Calculated properties

Within HSE, Al replacing As in Ba4AsSe2 in Cmcm (with 16.7% aluminum) is found to have a density of states N(E) averaged over approximately EF ± 0.4 eV of 0.478 states/eV per atom.